{"formula": "hafnon (hafnium(IV) silicate)", "case": "(110) plane strained biaxially by +1%", "observed": "unstrained HfSiO4 (hafnon, zircon type, I41/amd): density 7 g/cm³; unstrained HfSiO4 (zircon type (hafnon), I41/amd): a = 6.581 Å (synthetic)", "xc": "HSE06", "a-axis lattice constant [angstrom]": 6.587, "lattice constant c [angstrom]": 6.019, "mass density [g/cc]": 6.884, "average nearest-neighbor distance [angstrom]": 1.709, "shortest O–X distance (X in the first shell) [angstrom]": 1.626, "distance from oxygen to the furthest atom in its first coordination sphere [angstrom]": 1.626}
{"formula": "NbCo4Al", "sg": "F-43m", "case": "-1.5% uniaxial strain along [001]", "xc": "r2SCAN", "DOS near EF (about ±0.2 eV) [states/eV per atom]": 1.165, "strain energy per atom [meV atom⁻¹]": 1.899, "uniaxial stress (+ tensile, − compressive) [GPa]": -3.421}